Simulation summary

r2SCAN+rVV10 run on C₆H₁₅Cl₂N (No. 2) finished: formation enthalpy = -0.27 eV per atom
r²SCAN run on Zr3Rh2PdAl3 (P-62m) finished: formation enthalpy = -0.89 eV per atom
r²SCAN run on YAgAl (Imm2) finished: formation enthalpy = -0.47 eV per atom
r²SCAN run on MnPaSeS2 (P21/m) finished: formation enthalpy = -1.49 eV per atom
r²SCAN run on Mn₃VS₈ (No. 186) finished: formation enthalpy = -0.78 eV per atom
r2SCAN+rVV10 run on Rb₂ZnAsH (No. 11) finished: formation enthalpy = -0.46 eV per atom
r2SCAN+rVV10 run on NaBiMgBr₆ (No. 163) finished: formation enthalpy = -1.32 eV per atom
r2SCAN+rVV10 run on C₄H₁₁Br₂N (No. 62) finished: formation enthalpy = -0.20 eV per atom
r²SCAN run on Ba₂Sr₃Ga₂ (No. 12) finished: formation enthalpy = -0.25 eV per atom
r2SCAN+rVV10 run on Nb2Se3 (P21/m) finished: formation enthalpy = -0.96 eV per atom
r²SCAN run on Pt4Si (P4/nmm) finished: formation enthalpy = -0.48 eV per atom
r2SCAN+rVV10 run on Se (No. 15) finished: formation enthalpy = 0.07 eV per atom; vs experimental value: Se (amorphous): formation enthalpy 1.2 kcal/mol, or 0.052 eV/atom (298 K, glassy)
r²SCAN run on Sc₅Co₄Ni (No. 123) finished: formation enthalpy = -0.34 eV per atom
r²SCAN run on Ca₂AgScSe₄ (No. 10) finished: formation enthalpy = -1.73 eV per atom
r²SCAN run on Sc₃Zn₃C (No. 227) finished: formation enthalpy = -0.56 eV per atom
r2SCAN+rVV10 run on K3SnGe2Br9 (P-3m1) finished: formation enthalpy = -1.14 eV per atom
r²SCAN run on W₂Ru₃Ir₃ (No. 6) finished: formation enthalpy = -0.30 eV per atom
r²SCAN run on Ni₂NbIn (No. 225) finished: formation enthalpy = -0.20 eV per atom
r²SCAN run on CaAl₃ (No. 59) finished: formation enthalpy = -0.22 eV per atom
r²SCAN run on Li₃AgH₄ (No. 31) finished: formation enthalpy = -0.30 eV per atom
r²SCAN run on Mn₂Co (No. 62) finished: formation enthalpy = -0.07 eV per atom
r2SCAN+U run on trirutile MnSb₂O₆ finished: formation enthalpy = -1.78 eV per atom
r²SCAN run on Y₂ZnGa (No. 123) finished: formation enthalpy = -0.54 eV per atom
r2SCAN+rVV10 run on LaY₂Se₃ (No. 164) finished: formation enthalpy = -2.12 eV per atom